First-principles data

MACE-MPA-0+D3(BJ) (machine-learned potential) predicts that MgCd2Zn3Te6 (space group Cm) has a lowest optical phonon at the zone centre (negative if imaginary) of 28.43 cm⁻¹.
PBEsol+D3 gives barium hexafluoroplumbate (BaPbF6) (space group R-3) (remark: doubtful) a hole mass (harmonic mean over directions) of 5.805 m_e.
SevenNet-l3i5 (machine-learned potential) gives RuAs4 (space group P-1) a bulk modulus of 107 GPa.
DFT-LDA predicts that Pt2Br5ClI2 (space group Cm) (remark: doubtful: it includes the strain energy of another functional's geometry) has an energy of mixing from PtCl3I and PtBr3I in the C2/m structure of 4.466 meV/atom.
DFT-LDA predicts that Rb6OTe2 (space group Fm-3m) has an electron effective mass of 0.25 electron masses.
SOGGA predicts that BaMgGe (space group F-43m) has a theoretical band gap of 0.00 eV.
DD-r2SCANH+SOC predicts that Ba4Hf3O10 (space group I4/mmm) has a theoretical smallest direct gap of 6.229 eV.
RPA@r2SCAN predicts that NiCu4Sn (space group F-43m) (remark: doubtful: it includes the strain energy of another functional's geometry) has a formation energy of 0.06 eV per atom.
HSE predicts that Ge2Si (space group Fm-3m) (remark: doubtful: it relaxed to a cell whose proportions differ from the given one's by over 8%) has a theoretical band gap of 0.00 eV.
MACE-MPA-0 (machine-learned potential) predicts that ZnRh2NiC (space group P4/mmm) has a shear modulus (Hill average) of 75.72 GPa, a Young's modulus (Hill average) of 201.3 GPa, an elastic constant C11 of 348.0 GPa, an elastic constant C12 of 141.0 GPa, an elastic constant C13 of 118.5 GPa and an elastic constant C33 of 318.7 GPa.
r²SCAN predicts that 10H-silicon carbide (space group P3m1) (uniaxial [0001] strain of +1%) has a mean transverse strain of -0.075 %.
AK13 gives germanium monohydride (GeH) (space group R-3m) (lattice parameters set to SiH values) a theoretical smallest direct gap of 2.410 eV.
SevenNet-l3i5 (machine-learned potential) gives Al3GaS3Se3 (space group R3) a volume of 19.6 Å³ per atom.
HSEsol gives MgRh2Ga (space group Fm-3m) a density of states within about 0.2 eV of the Fermi level of 0.221 states/eV per atom and a mean Fermi velocity of 10.24 10⁵ m/s.
rVV10 predicts that Sn2As2Te5 (space group P-3m1) ((0001)-plane biaxial strain: +1%) (remark: without LO-TO splitting) has a highest zone-center phonon of 160 cm⁻¹.
GGA-PBEsol predicts that CaSbAsO6 (space group P312) has a hole mass (harmonic mean over directions) of 3.447 m_e, a shear modulus (Hill average) of 58.71 GPa, a Young's modulus (Hill average) of 150.2 GPa, an elastic constant C11 of 270.1 GPa and an elastic constant C12 of 119.2 GPa.
HISS gives Cs2P2SO5 (space group Imm2) (+2% biaxial strain parallel to (001), zero out-of-plane strain) a theoretical smallest direct gap of 6.239 eV.
r2SCAN+D3(BJ) predicts that In3GaTe10 (space group Cm) has a hole mass (harmonic mean over directions) of 0.426 m_e, a highest zone-centre vibration of the computed cell of 235.1 cm⁻¹ and an energy of mixing from In2Te5 and Ga2Te5 in the Cc structure of 3.230 meV/atom.
GGA-PBEsol gives ZrAgAl (space group P-6m2) a volume of 18.2 Å³ per atom.
v2-sregTM predicts that In5AlP4As2 (space group P3m1) (lattice parameters set to In5AlP4Sb2 values) has a theoretical smallest direct gap of 0.223 eV.
HSE gives NbV2 (space group I41/amd) a theoretical band gap of 0.00 eV.
GGA-PBEsol predicts that lithium peroxide (LiO) (space group C2/m) (P = 6 GPa) has a lowest optical phonon at the zone centre (negative if imaginary) of 192.0 cm⁻¹, a mean lattice thermal conductivity at 300 K of 14.67 W/(m K) and a mean lattice thermal conductivity at 300 K with a single isotope of each element of 14.80 W/(m K).
GGA-PBEsol gives NbVAu2 (space group P4/mmm) ((110)-plane biaxial strain: -1.5%) a lowest optical phonon at the zone centre (negative if imaginary) of 87.67 cm⁻¹.
GGA-PBEsol gives Sr2HfS4 (space group Pbam) a transverse speed of sound in a polycrystal of 2.565 km/s and an elastic Debye temperature of 294.3 K.
r2SCAN+D3(BJ) predicts that titanium monofluoride (TiF) (space group R-3m) (P = 3 GPa) has a lattice constant a of 2.926 Å, a lattice constant c of 20.03 Å, a density of 4.486 g/cm³, a mean distance to the nearest neighbour of 2.081 Å, a shortest distance from F to its first shell of neighbours of 2.081 Å and a longest distance from F to its first shell of neighbours of 2.081 Å.
r2SCAN+D3(BJ)-ATM gives Y3Sc2Ga2N7 (space group R-3m) a theoretical band gap of 0.86 eV.
r²SCAN predicts that Ni5Li (space group P4/mmm) has a theoretical band gap of 0.00 eV.
MS2 predicts that Cu2CdSiS2Se2 (space group Fmm2) has a hole mass (harmonic mean over directions) of 0.484 m_e.
PBEsol+DMFT gives Gd2MnNi2 (space group Immm) a largest lasting moment of a d shell in the paramagnet of 3.184 μB and a largest instantaneous moment of a d shell of 3.407 μB.
GGA-PBEsol gives RhCu2Al3 (space group P4/mmm) (remark: without LO-TO splitting) a highest zone-center phonon of 351 cm⁻¹.
rSCAN predicts that Ru2Rh (space group P-6m2) has a density of states within about 0.2 eV of the Fermi level of 0.927 states/eV per atom.
PET-OMAD-S (machine-learned potential) gives MgCdSi2As4 (space group I-4) a volume of 23.5 Å³ per atom.